## PbFe2ZrO6 (R3)
DFT-PBEsol results
remark: doubtful
hole eff. mass (directional harmonic avg.): 2.006 m0